Simulation summary

Formula  Space group  Case  Method  Remark  Result
m-hafnium oxide  -  bismuth replacing hafnium (Bi_Hf), charge 0, spin 1/2, about C1 symmetry, nucleus: O with 2 Hf at 2.06 to 2.07 Å and 1 Bi at 2.19 Å, 2.19 Å from the atom with the most spin  DD-PBE0 on HSE06 geometries  this charge is never the stable one  isotropic part of the ¹⁷O hyperfine tensor -15.6 MHz; A_dip(¹⁷O) (A∥ = A_iso + 2A_dip) -13.5 MHz; atomic spin population (Voronoi partitioning) 0.079 electrons
tungsten on the zinc site with added hydrogen near the interface of a-HfO2 on a-InGaZn4O7  -  2.7 Å into the a-InGaZn4O7 from interface 1  HSE  one site in one model; shallow levels aren't counted; includes a wider rearrangement of the stack; its depth differs with its charge  equilibrium charge state for E_F = E_VBM of a-InGaZn4O7 5 e; defect charge state with the Fermi level at the conduction band edge of amorphous InGaZn4O7 4 e
unsupported monolayer h-BN  -  one impact of a neutral 5 eV F atom, 0° incidence (along the surface normal), flight line 0.71 Å from B and 0.73 Å from N in the top plane, slab temperature 0 K, depth = distance below the highest host atom, negative if above  r²SCAN molecular dynamics  one trajectory, not a mean  distance from the projectile to the nearest atom at 115 fs 1.31 Å; distance from the projectile to the nearest atom at 156.8 fs 1.70 Å; distance from the projectile to the nearest atom at 198.7 fs 1.62 Å
O interstitial near the SiO2/4H-SiC(1-100) interface  -  depth 0.1 Å in amorphous SiO2 measured from interface 2, bonds to 1 C and 2 Si in the +2 charge state and to 2 Si in the -2 state  r²SCAN  one site in one model; a metastable level in HSE06; its rebonding leaves an atom further out short of a bond; its depth differs with its charge; the same calculation in HSE06 missed its lab check  (-1/-2) charge transition level above the VBM of 4H-SiC 1.68 eV
amorphous In-Ga-Zn oxide (In:Ga:Zn = 1:1:4)  -  O atom (bonded to 1 In, 1 Ga and 1 Zn at 1.81 to 2.17 Å), defect-free, quenched sample 5  LAK on r²SCAN geometries  such values missed their lab check; a learned potential made the glass  ¹⁷O quadrupolar coupling constant C_Q 4.37 MHz
In-Ga-O in the amorphous phase (In:Ga at. ratio 1:5)  -  In atom (neighbours O at 2.01, 2.05, 2.12, 2.14 and 2.35 Å; nearest metal Ga at 2.99 Å; 5.05 Å from the defect) at an O vacancy with one H 3.1 Å away (charge 0; as a hydroxyl; the missing O was bonded to 1 In and 2 Ga; the metals nearest to the vacant site are Ga at 1.5 Å, Ga at 1.5 Å, Ga at 3.0 Å, In at 3.0 Å and In at 3.4 Å)  HSE06 on r²SCAN geometries  a learned potential made the glass; this form is never the stable one in HSE06  s-orbital spin population in the atom's PAW sphere 0.008 electrons; p contribution to the atom's net spin in its projector augmented-wave (PAW) sphere 0.000 electrons; n_d↑ − n_d↓ in the atom's PAW sphere 0.002 electrons
cubic silicon  Fd-3m  interstitial Au at the perfect 60° dislocation, Burgers vector 1/2⟨110⟩, line along ⟨110⟩, glide plane (111), core structure: glide set, with a 5/7 ring and its core atoms paired along the line, one defect per 15.4 Å of line  r²SCAN  this method missed its lab check  segregation energy to the dislocation with E_F at VBM + 0.21 eV, sign chosen so that positive means attraction 1.91 eV; segregation energy to the dislocation with E_F at VBM + 0.34 eV, sign chosen so that positive means attraction 1.91 eV
cubic ruthenium monosilicide  Pm-3m  one-dimensional strain normal to (111), laterally clamped  r²SCAN  -  relative change in volume ΔV/V_0 under 1.2% tensile strain 1.2 %; relative change in volume ΔV/V_0 under 3% tensile strain 3.0 %; relative change in volume ΔV/V_0 under 6% tensile strain 6.0 %
RP-phase Sr4Ti3O10 with 2 Sn_Ti per 2 f.u.  -  lowest-energy configuration located, stress-free cell, space-group symmetry P21/c, ideal RP axes chosen with a ≤ b  GGA-PBEsol  not checked against measurements; the Ruddlesden-Popper cell can't hold tilts that may lower it; functionals give different space groups  lattice constant a 3.925 Å; b-axis length 3.925 Å; cell length c 28.424 Å; V/f.u. 218.91 Å³; ⟨B–X–B⟩ angle (B = octahedral cation, X = bridging anion) 169.3 °; largest deviation of α, β or γ from 90° 0.1 °
non-crystalline In–Ga–Zn oxide with [In]:[Ga]:[Zn] = 1:1:2  -  O atom (neighbours Ga at 1.81 Å (which has 4 O), Zn at 1.95 Å (4 O), In at 2.06 Å (4 O); 2.77 Å from the defect) at an O vacancy with one H 3.1 Å away (charge 0; as H on metal; the missing O was bonded to 2 Ga and 1 Zn; the metals nearest to the vacant site are In at 1.9 Å, Zn at 2.2 Å, Ga at 2.7 Å, In at 3.0 Å and Ga at 3.1 Å)  r²SCAN  not checked against measurements; a learned potential made the glass; it may ionize in a larger cell; this form is never the stable one in HSE06  ¹⁷O isotropic hfcc -68.1 MHz; smallest-magnitude ¹⁷O A-tensor principal component -54.3 MHz; principal ¹⁷O HFCC (middle in magnitude) -54.5 MHz; largest-magnitude principal component of the oxygen-17 hyperfine interaction -95.5 MHz
wurtzite aluminum nitride  -  germanium-sulfur pair (Ge_Al–S_N), charge -1, spin 1/2, about Cs symmetry, nucleus: N with 4 Al at 1.86 to 1.92 Å, 3.11 Å from the atom with the most spin, mean of 2 alike  HSE  -  l = 1 component of the spin population in the atom's PAW sphere 0.009 electrons
hexagonal gallium nitride  -  calcium replacing gallium (Ca_Ga), charge +1, spin 1, about Cs symmetry, nucleus: Ga with 4 N at 1.94 to 1.95 Å, 4.68 Å from the atom with the most spin, mean of 2 alike  PBEsol on HSE06 geometries  the isotropic part lacks core polarization  isotropic hyperfine parameter a(⁶⁹Ga) -7.25 MHz; Ga-69 dipolar hyperfine constant A_dip (A∥ = A_iso + 2A_dip) 1.05 MHz
non-crystalline In–Ga–Zn oxide with [In]:[Ga]:[Zn] = 1:3:2  -  O atom (bonded to 3 Ga; 3.48 Å from the defect) at an O vacancy with one H 2.6 Å away (charge -1; as H on metal; the missing O was bonded to 1 Ga and 3 Zn; the metals nearest to the vacant site are Ga at 1.5 Å, Zn at 1.7 Å, Zn at 1.8 Å, Zn at 3.0 Å and Ga at 3.3 Å)  HSE06 on r²SCAN geometries  such values missed their lab check; a learned potential made the glass; metals trap two of the electrons, and in HSE06 such forms are almost never as stable as charge +1  ¹⁷O quadrupolar coupling constant C_Q 5.70 MHz
amorphous Ga-Zn oxide (Ga:Zn = 1:5)  -  Zn atom (bonded to 4 O at 1.88 to 2.12 Å), defect-free, quenched sample 3  r²SCAN with semicore states  such values missed their lab check; a learned potential made the glass  ⁶⁷Zn C_Q 26.4 MHz
bare rutile GeO2(110)  -  ordered monolayer of the amine C18H39N (R-NH2 → RNH2*, R = octadecyl), 3.74 molecules per nm², 2 per cell  r²SCAN+rVV10 on rev-vdW-DF2 geometries  this kind of calculation missed its lab check; sensitive to the slab's thickness; such changes were mostly too negative  coating-induced work function change Δφ from the vacuum level shift under flat-band conditions -3.32 eV
monoclinic (P21/c) Hf0.5Zr0.5O2 with Y on 3.12% of the cation sites and P on 3.12% of the cation sites  -  stress-free, one quasi-random Hf15Zr15YPO64 cell  r²SCAN+rVV10  not checked against measurements  energy referenced to the polar Pca21 structure -22.9 meV per formula unit